DFT results

crystal	case	functional	remark	cross section at the 1st of 3 maxima in the O K-edge NEXAFS spectrum [Mb]	maximum cross-section σ$_{max}$ of O K-edge absorption peak 2 of 3 [Mb]	σ$_{abs}$ at the 3rd of 3 O K-edge peaks [Mb]
amorphous InGaZnO4	O atom (neighbours Ga at 1.87 Å (which has 4 O), Zn at 1.94 Å (5 O), Zn at 2.07 Å (4 O)), defect-free, quenched sample 5, 1 eV broadening, energy scale calibrated to ZnO's measured peak	LAK with a full core hole on r2SCAN geometries	not checked against measurements; a learned potential made the glass	1.25	0.50	0.58